formula & system & theory & remark & result \\
\hline
a-Ga-Zn-O (cation ratio Ga:Zn = 1:5) & O atom (bonded to 1 Ga and 3 Zn at 1.91 to 2.05 Å), quenched, defect-free, sample ID 2 & DFT (r2SCAN) & such values missed their lab check; a learned potential made the glass; the sign means little, as η is near 1 & electric quadrupole coupling constant C_Q of the O-17 nucleus -3.29 MHz; electric field gradient asymmetry parameter 0.94 \\
amorphous In-Ga oxide (In:Ga = 1:2) & O atom (bonded to 1 In and 2 Ga at 1.84 to 2.23 Å), defect-free, quenched sample 2 & r²SCAN with semicore states & such values missed their lab check; a learned potential made the glass & electric quadrupole coupling constant C_Q of the O-17 nucleus 4.36 MHz \\
a-Ga-Zn-O (cation ratio Ga:Zn = 2:1) & O atom (bonded to 3 Ga; 3.27 Å from the defect) at an O vacancy holding two H (charge 0; as two H on metals; the missing O was bonded to 3 Ga; nearest metals Ga at 1.6 Å, Ga at 2.2 Å, Ga at 3.1 Å, Zn at 3.2 Å and Ga at 3.3 Å) & DFT (r2SCAN) & such values missed their lab check; a learned potential made the glass & electric quadrupole coupling constant C_Q of the O-17 nucleus 4.64 MHz; electric field gradient asymmetry parameter 0.61 \\
a-In-Zn-O (cation ratio In:Zn = 5:1) & O atom (bonded to 1 In and 2 Zn; 1.65 Å from the defect) at interstitial H (charge +1; as a hydroxyl; nearest metals Zn at 2.2 Å, In at 2.5 Å, In at 2.5 Å, Zn at 2.7 Å and In at 2.8 Å) & HSE06 on r²SCAN geometries & such values missed their lab check; a learned potential made the glass & electric quadrupole coupling constant C_Q of the O-17 nucleus -3.94 MHz \\
Ga₂O₃ with an amorphous structure & O atom (bonded to 3 Ga; 3.93 Å from the defect) at an O vacancy (charge +2; the missing O was bonded to 3 Ga; nearest metals Ga at 2.2 Å, Ga at 2.4 Å, Ga at 2.7 Å, Ga at 3.4 Å and Ga at 3.5 Å) & LAK on r²SCAN geometries & such values missed their lab check; a learned potential made the glass & electric quadrupole coupling constant C_Q of the O-17 nucleus 4.69 MHz \\
low-density non-crystalline InGaZnO₄ (mass density 5.53 g/cm³) & O atom (bonded to 1 In and 3 Zn; 3.95 Å from the defect) at interstitial H (charge -1; as a hydroxyl; nearest metals Zn at 2.4 Å, Zn at 2.4 Å, Ga at 2.5 Å, In at 2.9 Å and Ga at 2.9 Å) & DFT (r2SCAN) & such values missed their lab check; a learned potential made the glass; metals trap two of the electrons, and in HSE06 such forms are almost never as stable as charge +1; includes a lasting rearrangement of the glass; the sign means little, as η is near 1 & electric quadrupole coupling constant C_Q of the O-17 nucleus 2.33 MHz; electric field gradient asymmetry parameter 1 \\
amorphous 1:3:2 indium-gallium-zinc oxide & O atom (bonded to 1 Ga and 2 Zn; 3.65 Å from the defect) at interstitial H (charge +1; as a hydroxyl; nearest metals Zn at 2.4 Å, Zn at 2.5 Å, In at 2.6 Å, Ga at 2.6 Å and In at 2.7 Å) & HSE06 on r²SCAN geometries & such values missed their lab check; a learned potential made the glass & electric quadrupole coupling constant C_Q of the O-17 nucleus 3.87 MHz \\
amorphous 1:1:2 indium-gallium-zinc oxide & O atom (bonded to 1 Ga and 2 Zn; 3.94 Å from the defect) at an O vacancy holding one H (charge -1; as H on metal; the missing O was bonded to 1 In, 1 Ga and 2 Zn; nearest metals Zn at 2.1 Å, In at 2.3 Å, Zn at 2.3 Å, Ga at 2.5 Å and Ga at 3.4 Å) & LAK on r²SCAN geometries & such values missed their lab check; a learned potential made the glass; metals trap two of the electrons, and in HSE06 such forms are almost never as stable as charge +1; includes a lasting rearrangement of the glass & electric quadrupole coupling constant C_Q of the O-17 nucleus 4.99 MHz \\
a-In-Zn-O (cation ratio In:Zn = 1:3) & O atom (bonded to 1 In and 4 Zn; 3.68 Å from the defect) at interstitial H (charge +1; as a hydroxyl; nearest metals Zn at 2.2 Å, Zn at 2.3 Å, In at 2.7 Å, In at 2.8 Å and Zn at 2.9 Å) & DFT (r2SCAN) & such values missed their lab check; a learned potential made the glass & electric quadrupole coupling constant C_Q of the O-17 nucleus -1.92 MHz; electric field gradient asymmetry parameter 0.55 \\
a-In-Ga-O (cation ratio In:Ga = 3:1) & O atom (bonded to 3 Ga at 1.89 to 2.04 Å), quenched, defect-free, sample ID 1 & LAK on r²SCAN geometries & such values missed their lab check; a learned potential made the glass & electric quadrupole coupling constant C_Q of the O-17 nucleus 3.04 MHz \\
a-In-Ga-O (cation ratio In:Ga = 1:1) & O atom (bonded to 2 In and 2 Ga; 3.08 Å from the defect) at an O vacancy (charge +2; the missing O was bonded to 2 In and 1 Ga; nearest metals Ga at 2.5 Å, In at 2.5 Å, In at 2.6 Å, Ga at 2.7 Å and In at 3.4 Å) & DFT (r2SCAN) & such values missed their lab check; a learned potential made the glass; the sign means little, as η is near 1 & electric quadrupole coupling constant C_Q of the O-17 nucleus 2.85 MHz; electric field gradient asymmetry parameter 0.98 \\
amorphous 5:1:6 indium-gallium-zinc oxide & O atom (bonded to 1 In and 3 Zn; 2.62 Å from the defect) at interstitial H (charge -1; as a hydroxyl; nearest metals Zn at 2.4 Å, Zn at 2.5 Å, In at 2.6 Å, In at 2.6 Å and In at 3.1 Å) & DFT (r2SCAN) & such values missed their lab check; a learned potential made the glass; it may ionize in a larger cell; metals trap two of the electrons, and in HSE06 such forms are almost never as stable as charge +1; includes a lasting rearrangement of the glass & electric quadrupole coupling constant C_Q of the O-17 nucleus -1.48 MHz; electric field gradient asymmetry parameter 0.69 \\
amorphous 3:1:2 indium-gallium-zinc oxide & O atom (bonded to 2 In and 1 Zn; 3.13 Å from the defect) at an O vacancy (charge 0; the missing O was bonded to 2 In, 1 Ga and 1 Zn; nearest metals Ga at 1.5 Å, In at 1.9 Å, Zn at 2.0 Å, In at 2.6 Å and Ga at 3.0 Å) & DFT (r2SCAN) & such values missed their lab check; a learned potential made the glass & electric quadrupole coupling constant C_Q of the O-17 nucleus 3.97 MHz; electric field gradient asymmetry parameter 0.45 \\
amorphous In-Ga-Zn oxide (In:Ga:Zn = 4:1:1) & O atom (bonded to 1 In and 2 Zn at 1.92 to 2.04 Å), defect-free, quenched sample 3 & r²SCAN with semicore states & such values missed their lab check; a learned potential made the glass; the sign means little, as η is near 1 & electric quadrupole coupling constant C_Q of the O-17 nucleus -4.02 MHz \\
amorphous 3:1:1 indium-gallium-zinc oxide & O atom (bonded to 3 In and 1 Ga; 2.98 Å from the defect) at an O vacancy holding one H (charge -1; as H on metal; the missing O was bonded to 2 In and 1 Ga; nearest metals Ga at 1.9 Å, In at 2.2 Å, In at 2.5 Å, In at 3.5 Å and In at 3.7 Å) & HSE06 on r²SCAN geometries & such values missed their lab check; a learned potential made the glass; it may ionize in a larger cell; metals trap two of the electrons, and in HSE06 such forms are almost never as stable as charge +1 & electric quadrupole coupling constant C_Q of the O-17 nucleus -3.01 MHz \\
amorphous 2:2:1 indium-gallium-zinc oxide & O atom (bonded to 2 In and 1 Ga at 1.85 to 2.19 Å), quenched, defect-free, sample ID 1 & r²SCAN with semicore states & such values missed their lab check; a learned potential made the glass & electric quadrupole coupling constant C_Q of the O-17 nucleus 3.47 MHz \\
amorphous In-Ga-Zn oxide (In:Ga:Zn = 2:1:3) & O atom (bonded to 2 In, 1 Ga and 1 Zn; 2.77 Å from the defect) at an O vacancy holding one H (charge +1; as H on metal; the missing O was bonded to 1 In, 1 Ga and 2 Zn; nearest metals Ga at 1.8 Å, Zn at 2.0 Å, Zn at 2.4 Å, In at 2.6 Å and Zn at 3.5 Å) & DFT (r2SCAN) & such values missed their lab check; a learned potential made the glass & electric quadrupole coupling constant C_Q of the O-17 nucleus 2.61 MHz; electric field gradient asymmetry parameter 0.23 \\
amorphous In-Ga-Zn oxide (In:Ga:Zn = 1:3:6) & O atom (of a hydroxyl; neighbours Zn at 2.02 Å (which has 4 O), In at 2.20 Å (6 O), In at 2.26 Å (6 O); H at 1.002 Å; 1.0 Å from the defect) at interstitial H (charge -1; as a hydroxyl; nearest metals Zn at 2.4 Å, Zn at 2.7 Å, In at 2.7 Å, In at 2.7 Å and In at 2.8 Å) & LAK on r²SCAN geometries & such values missed their lab check; a learned potential made the glass; metals trap two of the electrons, and in HSE06 such forms are almost never as stable as charge +1; includes a lasting rearrangement of the glass; the sign means little, as η is near 1 & electric quadrupole coupling constant C_Q of the O-17 nucleus -4.51 MHz; electric field gradient asymmetry parameter 0.77 \\
amorphous 2:1:2 indium-gallium-zinc oxide & O atom (bonded to 1 In, 2 Ga and 1 Zn; to 2 Ga and 1 Zn without the defect; 3.50 Å from the defect) at an O vacancy (charge 0; the missing O was bonded to 1 In, 1 Ga and 1 Zn; nearest metals Zn at 1.7 Å, In at 1.8 Å, Ga at 2.4 Å, Zn at 2.9 Å and In at 3.2 Å) & DFT (r2SCAN) & such values missed their lab check; a learned potential made the glass & electric quadrupole coupling constant C_Q of the O-17 nucleus -2.38 MHz; electric field gradient asymmetry parameter 0.42 \\
amorphous Ga-Zn oxide (Ga:Zn = 1:1) & O atom (bonded to 2 Ga and 1 Zn at 1.85 to 1.98 Å), defect-free, quenched sample 1 & DFT (r2SCAN) & such values missed their lab check; a learned potential made the glass & electric quadrupole coupling constant C_Q of the O-17 nucleus -5.19 MHz; electric field gradient asymmetry parameter 0.85 \\
amorphous 1:4:1 indium-gallium-zinc oxide & O atom (bonded to 3 Ga; 2.91 Å from the defect) at an O vacancy (charge +2; the missing O was bonded to 1 In and 2 Ga; nearest metals Ga at 2.4 Å, In at 2.5 Å, Ga at 2.9 Å, Ga at 2.9 Å and Ga at 3.3 Å) & HSE06 on r²SCAN geometries & such values missed their lab check; a learned potential made the glass & electric quadrupole coupling constant C_Q of the O-17 nucleus 5.08 MHz \\
amorphous 2:1:1 indium-gallium-zinc oxide & O atom (bonded to 3 In and 1 Ga; 3.30 Å from the defect) at interstitial H (charge -1; as a hydroxyl; nearest metals Ga at 2.5 Å, Ga at 2.6 Å, In at 2.7 Å, In at 2.7 Å and In at 2.8 Å) & LAK on r²SCAN geometries & such values missed their lab check; a learned potential made the glass; metals trap two of the electrons, and in HSE06 such forms are almost never as stable as charge +1; includes a lasting rearrangement of the glass & electric quadrupole coupling constant C_Q of the O-17 nucleus -3.20 MHz \\
amorphous 1:1:4 indium-gallium-zinc oxide & O atom (bonded to 1 In, 1 Ga and 1 Zn; 3.60 Å from the defect) at an O vacancy (charge 0; the missing O was bonded to 1 Ga and 2 Zn; nearest metals Zn at 1.5 Å, Ga at 1.6 Å, Zn at 1.8 Å, Zn at 3.4 Å and In at 3.6 Å) & DFT (r2SCAN) & such values missed their lab check; a learned potential made the glass & electric quadrupole coupling constant C_Q of the O-17 nucleus 5.12 MHz; electric field gradient asymmetry parameter 0.49 \\
amorphous 1:2:1 indium-gallium-zinc oxide & O atom (bonded to 1 In, 1 Ga and 2 Zn; 3.87 Å from the defect) at an O vacancy (charge 0; the missing O was bonded to 1 In, 1 Ga and 1 Zn; nearest metals Ga at 1.6 Å, Zn at 1.8 Å, In at 2.0 Å, Zn at 3.4 Å and Ga at 3.5 Å) & LAK on r²SCAN geometries & such values missed their lab check; a learned potential made the glass; the sign means little, as η is near 1 & electric quadrupole coupling constant C_Q of the O-17 nucleus -1.40 MHz \\